Computed values

With r2SCAN+rVV10, we obtain for Au_{Ge} in scheelite-type HfGeO₄ (1 in every 4 substituted) a net spin moment of the cell of 1 μB and a largest spin moment on one atom of 0.381 μB.
With r2SCAN+D3(BJ)-ATM, we obtain for Bi_{Ge} in Li₂ZnGeS₄ [Pc, monoclinic] (1 in every 4 substituted) a net spin moment of the cell of 1 μB and a largest spin moment on one atom of 0.174 μB.
With mBJ, we obtain for Ir_{Se} (site 2 of 2) in beta-SeO₂ [Pmc2₁, orthorhombic] (1 in every 8 substituted) a net spin moment of the cell of 1 μB and a largest spin moment on one atom of 0.531 μB.
Calculations on Pb substituting for Ag in RbAgZnSe2 [C2/m] (1 in 6) with PBEsol yield a net spin moment of the cell of 1 μB and a largest spin moment on one atom of 0.272 μB.
Calculations on Fe_{Mn} (site 1 of 2) in Cs₂Mn₃Se₄ [Ibam, orthorhombic] (1 in every 12 substituted) with PBEsol (remark: not the ground state; doubtful: it relaxed to a cell whose proportions differ from the given one's by over 8%) yield a net spin moment of the cell of 57.77 μB and a largest spin moment on one atom of 4.296 μB.
With PBEsol, we obtain for Sb_{S} (next to 4 Zn) in Cd₂Zn₃S₅ [Cm, monoclinic] (1 in every 15 substituted) (remark: doubtful) a net spin moment of the cell of 0.309 μB and a largest spin moment on one atom of 0.059 μB.
With WC, we obtain for Si_{P} (next to 3 Al and 1 Ga) in InGaAl₂P₄ [R3m, rhombohedral] (1 in every 16 substituted) (remark: doubtful: the moment doesn't fit the electron count, so bands are partly filled on this k-mesh) a net spin moment of the cell of 0.548 μB and a largest spin moment on one atom of 0.068 μB.
Calculations on Ru_{Co} in FeCoNiAl [F-43m, cubic] (1 in every 8 substituted) with HSE12s (remark: doubtful) yield a net spin moment of the cell of 47 μB.
With r2SCAN, we obtain for Pb_{As} (site 1 of 2) in Rb₂As₂SSe₃ [P1, triclinic] (1 in every 8 substituted) a net spin moment of the cell of 1 μB and a largest spin moment on one atom of 0.199 μB.
Calculations on N substituting for O (site 2 of 3) in Cs2LiMnO4 [Cmc21] (1 in 16) with r2SCAN+rVV10 yield a net spin moment of the cell of 7 μB and a largest spin moment on one atom of 1.529 μB.
With PBEsol, we obtain for neutral Va_{Sc} (site 1 of 2) in Y₄Sc₃InN₈ [P2/m, monoclinic] (32-site supercell) (remark: doubtful: the moment doesn't fit the electron count, so bands are partly filled on this k-mesh) a net spin moment of the cell of 2.172 μB and a largest spin moment on one atom of 0.250 μB.
With r2SCAN, we obtain for F_{O} in Ba₂ZrSnO₆ [I4/mmm, tetragonal] (1 in every 18 substituted) (remark: doubtful) a net spin moment of the cell of 0.111 μB and a largest spin moment on one atom of 0.024 μB.